{"compound": "H4P4O12", "space_group": "I-4", "method": "r2SCAN", "formation energy [eV/atom]": -1.86, "measured": "HPO3 (phase not stated): formation enthalpy -948.5 kJ/mol (single crystal, 298.15 K, relative to white phosphorus)"}
{"compound": "hexagonal KPtSb", "space_group": "P63/mmc, No. 194", "method": "r2SCAN+rVV10", "density [g/cm³]": 6.68, "energy above competing phases [meV/atom]": 135, "cohesive energy [eV/atom]": 3.69, "states at Fermi level [per eV per atom]": 0.74}
{"compound": "Fe2BeB2", "space_group": "P4/mbm", "method": "r2SCAN", "magnetic moment [μB/atom]": 0.00}
{"compound": "rhombohedral Ca2Pd7Zn10", "space_group": "R3m, No. 160", "method": "r2SCAN", "magnetic moment [μB/atom]": 0.00}